DFT results

monoclinic HfO2 (P21/c), W on Hf's site, net spin 2 μB at charge -2 and 1 μB at charge -3, in a metastable form at charge -3 by r2SCAN (remark: one charge is never the lowest (negative U); the same atoms are lower as another defect; one charge would lose its carrier to a band; one vibration describes it poorly; from an extrapolated curve; such values missed their lab check) -> Huang–Rhys factor on the q = -3 potential energy surface, starting from the q = -2 structure 34
quartz (SiO2) (P3_221, trigonal), interstitial H paired with substitutional Mg on the Si site, total magnetization (μB): 1 for q = -2, 0 for q = -3 by HSE06 (remark: one charge is never the lowest (negative U); the pair isn't bound at some charges; an unsure charge correction; one vibration describes it poorly; such values missed their lab check) -> Huang–Rhys factor on the q = -2 potential energy surface, starting from the q = -3 structure 81, accepting-mode phonon energy ħΩ for charge state -2, along the -2/-3 configuration coordinate 33 meV, Huang–Rhys factor on the q = -3 potential energy surface, starting from the q = -2 structure 47, accepting-mode phonon energy ħΩ for charge state -3, along the -2/-3 configuration coordinate 64 meV, emission linewidth at 0 K for hole capture by the -3 charge state 0.58 eV
monoclinic ZnGaInO4 (P2/m, monoclinic), substitutional P on the O site, ordered-cation cell, O site, neighbours 3 In + 1 Zn, d_avg = 2.12 Å, M = 0 μB (q = +7), M = 1 μB (q = +6), metastable at q = +7 by DD-r2SCAN (remark: it has rearranged away from the named sites; one charge is never the lowest (negative U); an unsure charge correction; one vibration describes it poorly; such values missed their lab check) -> Huang–Rhys factor on the q = +7 potential energy surface, starting from the q = +6 structure 120, accepting-mode phonon energy ħΩ for charge state +7, along the +7/+6 configuration coordinate 11 meV, accepting-mode phonon energy ħΩ for charge state +6, along the +7/+6 configuration coordinate 15 meV
β-Si3N4 (P63/m), B on Si's site next to interstitial H, net spin 0 μB at charge 0 and 1 μB at charge -1, in a metastable form at charge 0 by HSE06 (remark: a lower electronic state was found; one charge is never the lowest (negative U); one vibration describes it poorly; such values missed their lab check) -> Huang–Rhys factor on the q = 0 potential energy surface, starting from the q = -1 structure 16, accepting-mode phonon energy ħΩ for charge state 0, along the 0/-1 configuration coordinate 318 meV, accepting-mode phonon energy ħΩ for charge state -1, along the 0/-1 configuration coordinate 62 meV